DFT results

Crystal; Method; Remark; Computed optical band gap E_g from the Tauc plot [eV]
amorphous As29Si22Ge19Se30; r2SCAN with HSE06's shift; "a learned potential made the glass; this method failed a lab check: Tauc gap, between like materials"; 0.948